Computed values

- a-Ge15Sb10Se75 (at.%): r2SCAN+rVV10 (remark: a learned potential made the glass) density 4.465 g/cc, modulus of elasticity in tension 16.0 GPa, mean coordination 2.44, mean bond distance 2.441 Å, energy of formation -0.107 eV/atom
- a-(La2O3)0.392(Nb2O5)0.275(TiO2)0.333: r2SCAN+rVV10 (remark: a learned potential made the glass) density 5.387 g/cc, modulus of elasticity in tension 88.5 GPa, average coordination number of the cations 6.52, mean bond distance 2.257 Å, energy of formation -3.42 eV/atom
- a-Sb43Se57 (at.%): r2SCAN+rVV10 (remark: a learned potential made the glass) density 5.302 g/cc, modulus of elasticity in tension 20.6 GPa, mean coordination 2.60, mean bond distance 2.669 Å, energy of formation -0.176 eV/atom
- a-(SiO2)0.588(MgO)0.342(Al2O3)0.07: r2SCAN+rVV10 (remark: a learned potential made the glass) density 2.663 g/cc, modulus of elasticity in tension 87.2 GPa, average coordination number of the cations 4.31, mean bond distance 1.797 Å, energy of formation -3.00 eV/atom
- a-(ZnO)0.582(Ga2O3)0.212(SnO2)0.206: r2SCAN+rVV10 (remark: a learned potential made the glass) density 5.660 g/cc, modulus of elasticity in tension 104 GPa, average coordination number of the cations 4.64, mean bond distance 1.968 Å, energy of formation -1.77 eV/atom
- a-(In2O3)0.471(Al2O3)0.16(ZnO)0.319(Ga2O3)0.05: r2SCAN+rVV10 (remark: a learned potential made the glass) density 5.946 g/cc, modulus of elasticity in tension 111 GPa, average coordination number of the cations 5.05, mean bond distance 2.053 Å, energy of formation -2.03 eV/atom
- a-Al0.69Si0.31O0.97N0.46: r2SCAN+rVV10 (remark: a learned potential made the glass) density 3.047 g/cc, modulus of elasticity in tension 170 GPa, average coordination number of the cations 4.26, mean bond distance 1.796 Å, energy of formation -2.47 eV/atom
- amorphous B53Si47 oxynitride with 32% N: r2SCAN+rVV10 (remark: a learned potential made the glass) density 2.126 g/cc, modulus of elasticity in tension 69.3 GPa, average coordination number of the cations 3.41, mean bond distance 1.547 Å, energy of formation -2.08 eV/atom
- amorphous In53Si24Sn23 oxide: r2SCAN+rVV10 (remark: a learned potential made the glass) density 5.715 g/cc, modulus of elasticity in tension 95.8 GPa, average coordination number of the cations 5.26, mean bond distance 2.033 Å, energy of formation -2.07 eV/atom
- amorphous Co55Zr15Hf5B25 alloy (at.%): r2SCAN meta-GGA (remark: a learned potential made the glass) density 8.308 g/cc, mean coordination 11.5, mean bond distance 2.511 Å, energy of formation -0.193 eV/atom
- amorphous Fe65Co25Hf10 alloy (at.%): r2SCAN meta-GGA (remark: a learned potential made the glass) density 9.034 g/cc, mean coordination 12.6, mean bond distance 2.623 Å, energy of formation 0.0292 eV/atom
- a-(SiO2)0.74(GeO2)0.219(Al2O3)0.042: r2SCAN+rVV10 (remark: a learned potential made the glass) density 2.606 g/cc, modulus of elasticity in tension 66.1 GPa, average coordination number of the cations 4.00, mean bond distance 1.656 Å, energy of formation -2.70 eV/atom
- a-(Ta2O5)0.439(ZrO2)0.561: r2SCAN+rVV10 (remark: a learned potential made the glass) density 6.822 g/cc, modulus of elasticity in tension 102 GPa, average coordination number of the cations 5.98, mean bond distance 2.035 Å, energy of formation -3.25 eV/atom
- a-Ge24As37Se39 (at.%): r2SCAN+rVV10 (remark: a learned potential made the glass) density 4.568 g/cc, modulus of elasticity in tension 24.1 GPa, mean coordination 2.86, mean bond distance 2.441 Å, energy of formation -0.0573 eV/atom
- a-(HfO2)0.468(ZrO2)0.363(La2O3)0.17: r2SCAN+rVV10 (remark: a learned potential made the glass) density 7.177 g/cc, modulus of elasticity in tension 119 GPa, average coordination number of the cations 6.52, mean bond distance 2.237 Å, energy of formation -3.74 eV/atom
- a-B2O3–Y2O3 (69 mol% B2O3, 31 mol% Y2O3): r2SCAN+rVV10 (remark: a learned potential made the glass) density 3.427 g/cc, modulus of elasticity in tension 79.5 GPa, average coordination number of the cations 4.39, mean bond distance 1.869 Å, energy of formation -3.01 eV/atom
- aluminum silicon hafnium oxide glass (Al0.39Si0.33Hf0.28O1.805): r2SCAN+rVV10 (remark: a learned potential made the glass) density 4.731 g/cc, modulus of elasticity in tension 125 GPa, average coordination number of the cations 4.85, mean bond distance 1.869 Å, energy of formation -3.24 eV/atom
- a-SnO2–ZnO (71 mol% SnO2, 29 mol% ZnO): r2SCAN+rVV10 (remark: a learned potential made the glass) density 6.420 g/cc, modulus of elasticity in tension 123 GPa, average coordination number of the cations 5.53, mean bond distance 2.055 Å, energy of formation -1.72 eV/atom
- a-Si0.9B0.1O0.13N1.21: r2SCAN+rVV10 (remark: a learned potential made the glass) density 2.909 g/cc, modulus of elasticity in tension 231 GPa, average coordination number of the cations 3.92, mean bond distance 1.713 Å, energy of formation -1.19 eV/atom
- a-Al0.48Hf0.42Si0.05Zr0.05O1.01N0.5: r2SCAN+rVV10 (remark: a learned potential made the glass) density 6.412 g/cc, modulus of elasticity in tension 155 GPa, average coordination number of the cations 5.00, mean bond distance 1.982 Å, energy of formation -2.74 eV/atom
- amorphous Co68Si20B12 alloy (at.%): r2SCAN meta-GGA (remark: a learned potential made the glass) density 7.632 g/cc, mean coordination 12.2, mean bond distance 2.440 Å, energy of formation -0.113 eV/atom
- a-Si0.66Zr0.22Ba0.12O0.48N0.93: r2SCAN+rVV10 (remark: a learned potential made the glass) density 3.940 g/cc, modulus of elasticity in tension 135 GPa, average coordination number of the cations 4.82, mean bond distance 2.073 Å, energy of formation -1.88 eV/atom
- a-Al2O3–La2O3 (61 mol% Al2O3, 39 mol% La2O3): r2SCAN+rVV10 (remark: a learned potential made the glass) density 4.638 g/cc, modulus of elasticity in tension 104 GPa, average coordination number of the cations 5.44, mean bond distance 2.169 Å, energy of formation -3.47 eV/atom
- a-(Al2O3)0.305(La2O3)0.258(HfO2)0.328(SiO2)0.109: r2SCAN+rVV10 (remark: a learned potential made the glass) density 5.743 g/cc, modulus of elasticity in tension 98.9 GPa, average coordination number of the cations 5.70, mean bond distance 2.162 Å, energy of formation -3.51 eV/atom
- a-Ag6Ge11Te40Se43 (at.%): r2SCAN+rVV10 (remark: a learned potential made the glass) density 5.320 g/cc, modulus of elasticity in tension 20.2 GPa, mean coordination 2.64, mean bond distance 2.617 Å, energy of formation 0.00844 eV/atom
- a-Si0.68Al0.26B0.06O1.38N0.3: r2SCAN+rVV10 (remark: a learned potential made the glass) density 2.588 g/cc, modulus of elasticity in tension 109 GPa, average coordination number of the cations 4.00, mean bond distance 1.682 Å, energy of formation -2.56 eV/atom
- a-Al2O3–B2O3 (60 mol% Al2O3, 40 mol% B2O3): r2SCAN+rVV10 (remark: a learned potential made the glass) density 2.673 g/cc, modulus of elasticity in tension 105 GPa, average coordination number of the cations 4.01, mean bond distance 1.676 Å, energy of formation -2.93 eV/atom
- a-(HfO2)0.53(SiO2)0.27(BaO)0.2: r2SCAN+rVV10 (remark: a learned potential made the glass) density 6.439 g/cc, modulus of elasticity in tension 83.2 GPa, average coordination number of the cations 5.85, mean bond distance 2.204 Å, energy of formation -3.46 eV/atom
- a-SnO2–Ga2O3–In2O3 (88.3 mol% SnO2, 7.3 mol% Ga2O3, 4.5 mol% In2O3): r2SCAN+rVV10 (remark: a learned potential made the glass) density 6.526 g/cc, modulus of elasticity in tension 131 GPa, average coordination number of the cations 5.83, mean bond distance 2.061 Å, energy of formation -1.78 eV/atom
- a-(HfO2)0.408(Al2O3)0.197(SiO2)0.276(Y2O3)0.118: r2SCAN+rVV10 (remark: a learned potential made the glass) density 5.452 g/cc, modulus of elasticity in tension 110 GPa, average coordination number of the cations 5.25, mean bond distance 1.993 Å, energy of formation -3.44 eV/atom
- a-Hf0.5Al0.39Si0.11O1.47N0.22: r2SCAN+rVV10 (remark: a learned potential made the glass) density 6.746 g/cc, modulus of elasticity in tension 160 GPa, average coordination number of the cations 5.33, mean bond distance 1.977 Å, energy of formation -3.17 eV/atom
- a-Ge41Te59 (at.%): r2SCAN+rVV10 (remark: a learned potential made the glass) density 5.516 g/cc, modulus of elasticity in tension 27.0 GPa, mean coordination 2.84, mean bond distance 2.704 Å, energy of formation 0.0546 eV/atom